Calculated properties

| compound | theory | remark | thermochemical threshold energy at 0 K [eV] |
|---|---|---|---|
| gas-phase dissociative electron attachment e⁻ + AlMe(OH)2 → Al(OH)2⁻ + CH3 | r2SCAN-D4//ωB97X-D3(BJ) | not checked against measurements | 2.07 |
| gas-phase EI fragmentation GaH(NH3) + e⁻ → [Ga(NH3)]⁺ + H + 2e⁻ | CCSD(T)//ωB97X-D3(BJ) | not checked against measurements | 7.82 |
| gas-phase ion-pair formation e⁻ + AlH2(OiPr) → AlH(OiPr)⁺ + H⁻ + e⁻ | B2GP-PLYP-D3(BJ)//ωB97X-D3(BJ) | not checked against measurements | 9.62 |
| SiHBr + I⁺ + 2e⁻ channel in the electron ionization of gas-phase SiHBrI | CCSD(T)//ωB97X-D3(BJ) | not checked against measurements | 12.06 |